Simulation summary

compound, case, theory, remark, result
am-InGaZnO4, "O atom (bonded to 2 In and 1 Ga at 1.82 to 2.11 Å), non-defective cell, melt-quench realization 7", LAK on r2SCAN geometries, such values missed their lab check; a learned potential made the glass, quadrupole coupling C_Q of ¹⁷O 5.38 MHz
amorphous InGaZnO_x (In/Ga/Zn molar ratio 2/1/1), "O atom (bonded to 1 In, 1 Ga and 1 Zn; to 2 In, 1 Ga and 1 Zn without the defect; 3.20 Å from the defect) at an O vacancy (charge 0; the missing O was bonded to 3 In and 1 Zn; nearest metals In at 1.8 Å, In at 2.0 Å, Zn at 2.1 Å, In at 2.6 Å and Ga at 3.3 Å)", r2SCAN, such values missed their lab check; a learned potential made the glass, quadrupole coupling C_Q of ¹⁷O -3.39 MHz; field-gradient asymmetry η 0.17
am-Ga2O3, "O atom (bonded to 3 Ga; 2.82 Å from the defect) at an O vacancy holding one H (charge -1; as H on metal; the missing O was bonded to 4 Ga; nearest metals Ga at 1.2 Å, Ga at 1.5 Å, Ga at 3.2 Å, Ga at 3.4 Å and Ga at 3.4 Å)", r2SCAN, "such values missed their lab check; a learned potential made the glass; metals trap two of the electrons, and in HSE06 such forms are almost never as stable as charge +1", quadrupole coupling C_Q of ¹⁷O 5.66 MHz; field-gradient asymmetry η 0.28
amorphous indium zinc oxide with an atomic In:Zn ratio of 1:1, "O atom (bonded to 4 In at 2.13 to 2.43 Å), non-defective cell, melt-quench realization 4", LAK on r2SCAN geometries, such values missed their lab check; a learned potential made the glass, quadrupole coupling C_Q of ¹⁷O -2.40 MHz
amorphous InGaZnO_x (In/Ga/Zn molar ratio 5/1/3), "O atom (bonded to 1 In and 2 Zn; to 2 In and 2 Zn without the defect; 3.23 Å from the defect) at interstitial H (charge -1; as a hydroxyl; nearest metals Zn at 2.7 Å, In at 2.8 Å, In at 2.8 Å, In at 2.8 Å and Zn at 2.9 Å)", r2SCAN, "such values missed their lab check; a learned potential made the glass; it may ionize in a larger cell; metals trap two of the electrons, and in HSE06 such forms are almost never as stable as charge +1; includes a lasting rearrangement of the glass; the sign means little, as η is near 1", quadrupole coupling C_Q of ¹⁷O 4.03 MHz; field-gradient asymmetry η 0.93
amorphous InGaZnO_x (In/Ga/Zn molar ratio 10/1/1), "O atom (bonded to 3 In; 2.95 Å from the defect) at an O vacancy holding one H (charge -1; as H on metal; the missing O was bonded to 2 In and 1 Ga; nearest metals Ga at 2.0 Å, In at 2.7 Å, In at 3.0 Å, In at 3.1 Å and In at 3.4 Å)", HSE06 on r2SCAN geometries, "such values missed their lab check; a learned potential made the glass; it may ionize in a larger cell; metals trap two of the electrons, and in HSE06 such forms are almost never as stable as charge +1; includes a lasting rearrangement of the glass", quadrupole coupling C_Q of ¹⁷O 6.73 MHz
amorphous indium zinc oxide with an atomic In:Zn ratio of 1:3, "O atom (neighbours Zn at 1.94 Å (which has 3 O), Zn at 1.95 Å (4 O), In at 2.10 Å (6 O), Zn at 2.16 Å (4 O); 2.48 Å from the defect) at interstitial H (charge -1; as H on metal; nearest metals Zn at 1.7 Å, Zn at 1.8 Å, Zn at 2.5 Å, Zn at 2.6 Å and Zn at 3.0 Å)", HSE06 on r2SCAN geometries, such values missed their lab check; a learned potential made the glass; usually not the lowest form at this charge; includes a lasting rearrangement of the glass, quadrupole coupling C_Q of ¹⁷O 2.94 MHz; field-gradient asymmetry η 0.28
amorphous InGaZnO_x (In/Ga/Zn molar ratio 2/1/2), "O atom (bonded to 2 In and 1 Zn; 3.43 Å from the defect) at interstitial H (charge -1; as a hydroxyl; nearest metals In at 2.6 Å, In at 2.6 Å, Zn at 2.7 Å, Zn at 2.8 Å and Zn at 3.0 Å)", LAK on r2SCAN geometries, "such values missed their lab check; a learned potential made the glass; it may ionize in a larger cell; metals trap two of the electrons, and in HSE06 such forms are almost never as stable as charge +1; includes a lasting rearrangement of the glass", quadrupole coupling C_Q of ¹⁷O 5.00 MHz